First-principles data

CaCr2O8Sr in #119 by r2SCAN+rVV10 → formation energy per atom -2.56 eV atom⁻¹
TiNb2Ga2, (100) film, about 14 Å thick (on the ordered crystal's own axes) by PBEsol → cell length a 3.491 angstrom, cell length b 6.824 angstrom, average nearest-neighbor distance 2.577 angstrom, vertical height h between the lowest and highest atoms 12.37 angstrom
Sc6Se5Sn in #12, In atom occupying a Sc lattice site (InSc) (site 1 of 2), 1 in 24 by r2SCAN+rVV10 → N(E) within ~0.4 eV of EF 0.499 states/eV per atom
ordered W0.5Mo0.5Ge, film, in (11-20) orientation,, about 10 Å thick by LDA → N(E) within ~0.2 eV of EF 0.551 states/eV per atom
ClS6Se17Zr12, two-dimensional crystal by PBEsol (remark: doubtful) → work function Φ 5.09 eV
CoSiZr(100) surface in #62, 12.8 Å film by vdW-DF-cx → N(E) within ~0.2 eV of EF 0.759 states/eV per atom
beta-B3Si by AM05 (remark: doubtful: it includes the strain energy of another functional's geometry) → formation energy per atom -0.04 eV atom⁻¹
As3Ti5 in #193, neutral Ti vacancy defect (VTi) (5-fold site), 32-atom cell, Ti-rich by PBEsol → E_f 1.62 eV
ordered Mo0.75W0.25Pt2 in #12 by EAM (force field) → volume per atom 15.6 Å³ per atom
Ca3Si4Zn2(010) surface in #12, 8.2 Å film by SOGGA → work function Φ 3.49 eV
Ge4S2Se3Sn in #160 by MACE-MPA-0 (machine-learned potential) → bulk modulus B 33 GPa
Pd7ZnSb2As2 in C2/m, In substituting for Zn, 1 in 4 by r2SCAN → substitution energy -0.63 eV
Ni6Cu2SnPb11 in Pm by HSE06 → calculated band-gap energy 0.00 eV
CuHfPd2 in #59, Nb atom occupying a Hf lattice site (NbHf), 1 in 8 by HSE06 → N(E) within ~0.4 eV of EF 0.324 states/eV per atom
MgSi2SrZn2(11-20) surface in #164, 8.4 Å film by HSE06 (remark: doubtful) → conduction band minimum below the vacuum level 3.21 eV
Cd4Cs3O2RbSe4 in #1 by PBEsol → formation energy per atom -1.02 eV atom⁻¹